Computed values

- monoclinic LaThN2Br in C2/m: r2SCAN+rVV10 lattice thermal conductivity in r2SCAN with dispersion forces at 300 K in the worst direction 2.58 W/(m K), share of the lattice thermal conductivity that is tunnelling between modes at 300 K by the Boltzmann equation in r2SCAN 2 %, mean width of the phonons, as a share of their frequency, in r2SCAN with dispersion forces at 300 K 1.0 %, ratio of the lattice thermal conductivity in r2SCAN with dispersion forces at 300 K in the best direction to that in the worst 4.2, free path beyond which half of the heat is carried at 300 K by the Boltzmann equation in r2SCAN 42.3 nm, mean lattice thermal conductivity with one isotope of each element at 300 K by the Boltzmann equation in r2SCAN 7.03 W/(m K)
- monoclinic La4N2Se3 in C2/c: r2SCAN+rVV10 lattice thermal conductivity in r2SCAN with dispersion forces at 300 K in the worst direction 2.21 W/(m K), share of the lattice thermal conductivity that is tunnelling between modes at 300 K by the Boltzmann equation in r2SCAN 8 %, mean width of the phonons, as a share of their frequency, in r2SCAN with dispersion forces at 300 K 1.4 %, ratio of the lattice thermal conductivity in r2SCAN with dispersion forces at 300 K in the best direction to that in the worst 1.3, free path beyond which half of the heat is carried at 300 K by the Boltzmann equation in r2SCAN 25.9 nm, mean lattice thermal conductivity with one isotope of each element at 300 K by the Boltzmann equation in r2SCAN 2.57 W/(m K)
- monoclinic BaP3 in P21/c: r2SCAN+rVV10 lattice thermal conductivity in r2SCAN with dispersion forces at 300 K in the worst direction 1.49 W/(m K), share of the lattice thermal conductivity that is tunnelling between modes at 300 K by the Boltzmann equation in r2SCAN 7 %, mean width of the phonons, as a share of their frequency, in r2SCAN with dispersion forces at 300 K 1.9 %, ratio of the lattice thermal conductivity in r2SCAN with dispersion forces at 300 K in the best direction to that in the worst 1.5, free path beyond which half of the heat is carried at 300 K by the Boltzmann equation in r2SCAN 27.9 nm, mean lattice thermal conductivity with one isotope of each element at 300 K by the Boltzmann equation in r2SCAN 1.84 W/(m K)